{"compound": "monoclinic CuZr2", "space_group": "C2/m", "system": "structure optimized with r2SCAN, axes chosen so that a > c > b", "method": "r²SCAN + Boltzmann transport with a constant mean free path", "remark": "this method missed its lab check; the mean Hall coefficient's sign depends on the scattering that is assumed; the bands' parts of the mean Hall coefficient nearly cancel, so unequal scattering could change even its sign", "ordinary RH at 295 K (low-field limit, directional average, negative if electron-like) [×10⁻¹⁰ m³/C]": 0.138}
{"compound": "a-In–Ga–Zn–O with cation ratio In:Ga:Zn = 1:1:4", "system": "O atom (neighbours Zn at 1.93 Å (which has 2 O), Zn at 2.05 Å (4 O), In at 2.14 Å (5 O), In at 2.15 Å (5 O); 3.14 Å from the defect) at an O vacancy (charge 0; the missing O was bonded to 1 In and 3 Zn; nearest metals Zn at 1.5 Å, Zn at 1.7 Å, Zn at 1.8 Å, In at 2.3 Å and Zn at 3.3 Å)", "method": "r2SCAN", "remark": "such values missed their lab check; a learned potential made the glass", "¹⁷O quadrupolar coupling constant C_Q [MHz]": -3.13, "EFG asymmetry parameter η": 0.57}
{"compound": "amorphous Ta2O5 with 4.7 OH per nm²", "system": "reaction O-H* + Ru(EtCp)2 → O-Ru(EtCp)* + EtCpH (Ru(EtCp)2 = bis(ethylcyclopentadienyl)ruthenium) at a full inhibitor layer of trimethoxy(propyl)silane (bound by Si(nPr)(OMe)3 + H* → SiC5H13O2* + CH4O; 1.6 per nm²), less one molecule per cell,, 1.27 nm² cell, gas at 10 Pa", "method": "transition-state theory on rev-vdW-DF2//r²SCAN+rVV10", "remark": "not checked against measurements; from a constrained structure, not a true saddle; one patch of a glass that a learned potential made; the product can fall back, so it assumes a further step that takes 1 s; the slab has a lower form; with estimated vibrations", "log10 of the site-normalized net reaction rate in s⁻¹ at 150 °C, with competing channels neglected": -12.6, "log10 of the site-normalized net reaction rate in s⁻¹ at 250 °C, with competing channels neglected": -11.7, "log10 of the site-normalized net reaction rate in s⁻¹ at 350 °C, with competing channels neglected": -9.2}
{"compound": "clean Ru(0001) surface", "system": "reaction [C5H14NSi]* + Ru(dmpd)2 → dmpd* + [C5H14NSi]Ru(dmpd)* (Ru(dmpd)2 = bis(2,4-dimethylpentadienyl)ruthenium) at a full inhibitor layer of (dimethylamino)trimethylsilane (bound by SiMe3(NMe2) → SiC5H14N* + ½ H2; 1.9 per nm²), supercell area 1.57 nm², p_gas = 10 Pa", "method": "transition-state theory on r²SCAN+rVV10", "remark": "not checked against measurements; from a constrained structure, not a true saddle; with estimated vibrations", "log10 of the forward prefactor in s⁻¹ at 250 °C, with the adsorbed state as the initial state": 12.3, "lg(k/s⁻¹) for the reaction starting from the adsorbed state, 250 °C": -18.6}
{"compound": "pristine (10-10)-oriented slab of wurtzite-phase ZnO", "system": "C atom (in C3H9Si; bonded to 3 H and Si; one of 3 alike) of the adsorbed product of the step SiMe3(NMe2) → SiMe3* + NMe2*, coverage = 0.75/nm2", "method": "HSE06 ΔSCF on r²SCAN+rVV10 geometries", "remark": "its lab check passed, but had no case like this; the product may have lower forms", "C 1s core ionization energy (relative to the vacuum level of the surface with no adsorbate, calibrated using one experimental peak) [eV]": 289.53}
{"compound": "rutile SnO2", "space_group": "P42/mnm", "system": "Va_Sn center, charge -1, spin 1/2, about C1 symmetry, nucleus: O with 1 O at 1.31 Å and 1 Sn at 2.39 Å, part of the defect and with the most spin", "method": "DD-PBE0 on HSE06 geometries", "remark": "the state is in doubt", "isotropic hyperfine interaction with the oxygen-17 nucleus [MHz]": -56.9, "axial component of the ¹⁷O hyperfine tensor, (A∥ − A_iso)/2 [MHz]": -105, "¹⁷O nuclear quadrupole coupling e²Qq/h [MHz]": 16.5, "∫(ρ↑ − ρ↓) dV over the atom's Voronoi cell [electrons]": 0.605}
{"compound": "initially bare monoclinic HfO2(-111), after replacing 3.1 O per nm² by 2 Br each", "system": "reaction O(surface) + 2 HBr(g) → 2 Br(surface) + H2O(g), 1.31 nm² cell", "method": "RPA@PBEsol//r²SCAN+rVV10", "remark": "not checked against measurements", "coverage-averaged reaction energy, 0 → this coverage [eV]": -1.68}
{"compound": "Al-substituting S at the [001] symmetric tilt Σ5 (210) grain boundary in CsCl-type NiAl", "system": "Γ = 1/0.73 atoms/nm²", "method": "PBEsol", "remark": "not checked against measurements", "Rice-Wang change in work of separation per solute atom, solute at its most stable site on either fracture surface (negative if embrittling) [eV]": -1.85}
{"compound": "cubic Al", "space_group": "Fm-3m", "system": "unsupported Ø 1.51 nm nanowire with [100] axial orientation, made, 45 atoms per unit cell, T = 300 K, transport along the wire axis", "method": "PBEsol on rescaled r²SCAN geometries", "remark": "not checked against measurements", "Sharvin conductance [G₀]": 25.9, "ballistic conductance per unit cross-sectional area [×10¹⁵ S/m²]": 1.11, "(G_bal/A)/(G_bal/A)_bulk": 0.715, "σ/σ_bulk (same constant τ)": 0.613}
{"compound": "wurtzite GaN", "space_group": "P63mc", "system": "Ru_i center, net magnetization 0 μB (q = +2), 1 μB (q = +1)", "method": "r2SCAN", "remark": "one charge is never the lowest (negative U); such energies were too low in their lab check", "E_abs for electron photoemission to the conduction band from q = +1 (vertical) [eV]": 1.22, "vertical luminescence energy for valence-band hole capture, initial defect charge +1 [eV]": 1.14}
{"compound": "2H-MoS2", "space_group": "P63/mmc", "system": "(H_i + O_S) complex, 2H stacking, experimental cell dimensions, defect charge +1, trigonal C3v configuration", "method": "HSE06", "H–O bond length at the defect [Å]": 0.969}
{"compound": "MgO", "space_group": "Fm-3m", "system": "S on O's site, net spin 0 μB at charge +2 and 1 μB at charge +1", "method": "DD-r²SCAN + one-dimensional multiphonon theory with HSE06 coupling", "remark": "a lower electronic state was found; one vibration describes it poorly; such values missed their lab check badly, and real capture can be far faster", "direct non-radiative multiphonon capture cross-section for holes at room temperature, defect initially in charge state +1 [cm²]": 1.9e-19}
{"compound": "slab of orthorhombic Hf0.5Zr0.5O2 between the (001) faces of two tungsten electrodes, with a further 6.0 O atoms per square nanometre", "system": "W atom (bonded to 1 O at 1.85 Å and 7 W at 2.62 to 3.23 Å; 3.1 Å from the defect's centre; in the electrode's outer plane that the polarization points away from) at F on O's site (1.9 Å into the orthorhombic Hf0.5Zr0.5O2 from the electrode's outer plane that the polarization points away from) in a stack", "method": "LAK ΔSCF on r²SCAN geometries", "remark": "atoms' shifts narrowly missed their lab check; one small model of the interface; the stack has a lower, rebuilt form", "W 4f7/2 CEBE (zero at EF, scale calibrated to one measured line) [eV]": 31.27, "W 4f XPS chemical shift from the mean line of the electrode interior in the defect-free stack [eV]": 0.23}
{"compound": "gaseous ReOCl", "system": "name: chlorooxorhenium", "method": "B2GP-PLYP-D3(BJ)//ωB97X-D3(BJ)", "remark": "not checked against measurements; spin-contaminated", "vertical first electron affinity [eV]": 1.75}
{"compound": "hydrogen-free silicon oxycarbide glass with 9 atomic percent carbon (simulated as Si42C10O64)", "system": "one NH3 molecule, closest guest–host pair H···O at 2.17 Å, in one cell's bottleneck, bounded by a ring of 9 Si plus 9 O and centred 2.39 Å from the nearest atom of the glass without the guest", "method": "r²SCAN on r²SCAN+rVV10 geometries", "remark": "not checked against measurements; the glass is a bond-switching model; for the intact gas, which may also react with the glass", "Ea for permeation (highest transition state on the easiest route through the glass vs. the free gas) [eV]": 0.20, "diffusion barrier (highest point on the lowest-barrier path through the glass, relative to the lowest-energy site) [eV]": 1.07}
{"compound": "dissociation of adsorbed B2 into 2 B adatoms on the Al-terminated Al3Ta(110) surface", "method": "harmonic transition-state theory on rev-vdW-DF2", "remark": "this method missed its lab check on barriers", "log10 of the rate constant of the forward reaction in s⁻¹ at 200 °C": -9.2, "log10 of the rate constant of the forward reaction in s⁻¹ at 300 °C": -5.3, "log10 of the rate constant of the forward reaction in s⁻¹ at 400 °C": -2.5, "log₁₀(k_−1/s⁻¹), reverse step, per site with θ = 1 for each reacting adsorbate, T = 300 °C": 9.0}